{"compound": "Ag diffusion along the fcc Cu Σ3[1-10](111) STGB", "method": "DFT (r2SCAN)", "remark": "this method missed its lab check", "energy of the segregated solute minus that at its most stable site in bulk Cu [eV]": 0.00}
{"compound": "surface reaction CH3Br_ads → CH3_ads + Br_ads on single-crystal W(110)", "method": "harmonic transition-state theory on RPBE//rev-vdW-DF2", "log10 of the forward rate coefficient in s⁻¹ at 200 °C": 10.2, "log10 of the forward rate coefficient in s⁻¹ at 300 °C": 10.7, "log10 of the forward rate coefficient in s⁻¹ at 400 °C": 11.1, "log10 of the backward rate constant in site⁻¹ s⁻¹ at 300 °C and unit coverages": -7.0, "log10 of the fraction of gas-phase collisions with the surface that lead to reaction at 300 °C": -3.3}
{"compound": "Nb_1 on clean GaN(10-10)", "method": "DFT-PBEsol", "remark": "the same calculation in r2SCAN+rVV10 missed its lab check on metal adatoms; the adatom is metastable, as it's lower once it enters or rearranges the surface", "energy of adsorption from the free atom (negative for stable adsorption) [eV]": -5.445}
{"compound": "MoOCl3 + Si2H6 → Mo(SiH3O)(SiH3)Cl3 (addition, gas phase)", "method": "transition-state theory with Eckart tunneling on ωB97M-V//ωB97X-D3(BJ) (ωB97X-V for some structures)", "remark": "not checked against measurements; may be far slower at low pressure", "common logarithm of the high-pressure limiting rate coefficient in cm³ molecule⁻¹ s⁻¹ at 100 °C": -25.8, "common logarithm of the high-pressure limiting rate coefficient in cm³ molecule⁻¹ s⁻¹ at 200 °C": -23.6, "common logarithm of the high-pressure limiting rate coefficient in cm³ molecule⁻¹ s⁻¹ at 300 °C": -22.2, "common logarithm of the high-pressure limiting rate coefficient in cm³ molecule⁻¹ s⁻¹ at 400 °C": -21.1}
{"compound": "zinc-blende ZnSe", "space_group": "F-43m", "system": "Se on Zn's site, net spin 1 μB at charge +1 and 0 μB at charge 0", "method": "HSE06 + one-dimensional multiphonon theory", "remark": "such values missed their lab check badly, and real capture can be far faster", "hole-capture cross section of the 0 charge state at room temperature, direct multiphonon process [cm²]": 8.3e-16, "hole-capture cross section of the 0 charge state at 150 K, direct multiphonon process [cm²]": 4.7e-16, "hole-capture cross section of the 0 charge state at 450 K, direct multiphonon process [cm²]": 1.2e-15, "Cp (300 K, direct multiphonon capture, defect charge q = 0 before capture) [cm³/s]": 1e-08, "Ea(σp) near 300 K, q = 0 before capture [eV]": 0.02}
{"compound": "3C-SiC", "space_group": "F-43m", "system": "B on Si's site next to P on Si's site, 3C polytype, charge 0, Cs symmetry", "method": "HSE06 at r2SCAN's lattice", "interatomic distance d_P–C from the defect P, averaged over 4 adjacent C atoms [Å]": 1.828, "interatomic distance d_B–C from the defect B, averaged over 3 adjacent C atoms [Å]": 1.753}
{"compound": "otherwise H-covered Si(001)-2×1", "system": "reaction CH3* + H* → CH4(g) (recombinative desorption) at facing atoms of two dimer rows (Si-CH3 and Ge-H), 2.36 nm² cell", "method": "transition-state theory on RPBE//r2SCAN+rVV10", "remark": "r2SCAN+rVV10 missed its lab check on barriers", "log10 of the barrier-crossing rate constant (k in s⁻¹) at 400 °C": -6.5, "log10 of the barrier-crossing rate constant (k in s⁻¹) at 600 °C": -2.1, "log10 of the barrier-crossing rate constant (k in s⁻¹) at 800 °C": 0.7, "log10 of the barrier-crossing rate constant (k in s⁻¹) at 1000 °C": 2.6}
{"compound": "NiSi2 (nickel silicide)", "space_group": "Fm-3m", "system": "substitutional Be impurity at the Si site (Be_{Si})", "method": "PBEsol on r2SCAN geometries", "remark": "not checked against measurements", "defect formation energy of dissolved Be, chemical potentials fixed by bulk Be and bulk Si [eV]": -0.42}
{"compound": "amorphous In-Zn-O with In:Zn = 2:1", "system": "O atom (bonded to 3 In; 3.34 Å from the defect) at an O vacancy with one H 3.1 Å away (charge -1; as H on metal; the missing O was bonded to 3 In; the metals nearest to the vacant site are In at 1.5 Å, In at 2.1 Å, In at 2.4 Å, Zn at 2.4 Å and In at 3.6 Å)", "method": "DFT (r2SCAN)", "remark": "such values missed their lab check; a learned potential made the glass; it may ionize in a larger cell; metals trap two of the electrons, and in HSE06 such forms are almost never as stable as charge +1; includes a lasting rearrangement of the glass", "oxygen-17 quadrupolar coupling C_Q [MHz]": 3.85, "asymmetry parameter of the nuclear quadrupole interaction": 0.55}
{"compound": "GaAs (gallium arsenide)", "space_group": "F-43m", "system": "H_i at the Ga-terminated core of the Lomer dislocation, Burgers vector 1/2⟨110⟩, line along ⟨110⟩, glide plane (001), core structure: 5/7 ring, one defect per 16.0 Å of line", "method": "DFT (r2SCAN)", "remark": "this method missed its lab check in Si; the clean dislocation would itself be charged; includes the potential of a charged line, which depends on the cell; the crystal between the cell's cores is strongly sheared", "dislocation binding energy of the defect with charge +1, positive if attractive [eV]": 1.59}
{"compound": "rhombohedral perovskite LaAlO3", "system": "substitutional Cr impurity at the Al site (Cr_{Al}), spin-polarized, total moment 2 μB at charge state +1 and 3 μB at charge state 0", "method": "HISS", "remark": "the carrier changes its orbital on the way; from an extrapolated curve; such barriers missed their lab check, and real ones can be far lower", "hole capture barrier Eb (classical, CCD, initial charge state q = 0) [eV]": 0.06}
{"compound": "Nb_3 on clean β-Si3N4(0001)", "system": "most favorable adsorption geometry found, cluster unreacted with the surface", "method": "r2SCAN+rVV10", "remark": "this method missed its lab check; a much lower form may have been missed; the surface is metastable, as it has a lower form", "E_f/atom, referenced to the bulk metal [eV]": 0.25, "per-atom atomisation energy of the adsorbed cluster into gas-phase atoms, leaving the clean slab [eV]": 6.51}